Computed values

Formula & Symmetry & System & Functional & Remark & Average Fermi velocity [10⁵ m/s] \\
\hline
AuCu2In & P4/mmm & - & DFT (LDA) & doubtful & 11.23 \\
CaTiIr2 & P4/mmm & - & MS2 & doubtful & 5.865 \\
Pd2FeAu & P4/mmm & - & MN15-L & doubtful & 5.219 \\
SnCdS2 & P3m1 & on the lattice of SnHgS2 & WC & doubtful & 3.541 \\
AuInSn2 & P4mm & - & r²SCAN+D3(BJ)-ATM & doubtful & 9.195 \\
HfGe & P6_3/mmc & wurtzite-type initial configuration & MS2 & doubtful & 5.032 \\
L10 NiFe & P4/mmm & +0.5% (110) biaxial strain & DFT-PBEsol & doubtful & 4.508 \\
PtCdAgZn & P4mm & fixed PtAuAgZn cell & rSCAN & doubtful & 8.732 \\
Cu3Au-type CrPt3 & - & -0.75% (001) biaxial strain & WC & doubtful & 2.910 \\
HfCu2Zn & P4/mmm & - & HSEsol+SOC & doubtful & 4.298 \\
In2Al & P4/mmm & - & AM05 & doubtful & 9.904 \\
Au3Li & P4/mmm & - & vdW-DF-cx & doubtful & 9.995 \\
Au3Zn & Cmmm & on the lattice of Au3Ag & MS-PBEl & doubtful & 10.50 \\
ZrTaRu2 & P4/mmm & - & DFT (LDA) & doubtful & 3.346 \\
MoAgGa2 & P4/mmm & - & DFT-HSE06 & doubtful & 5.071 \\
AlZn3 & R-3m & -1.5% (0001) biaxial strain & DFT-PBEsol & doubtful & 13.58 \\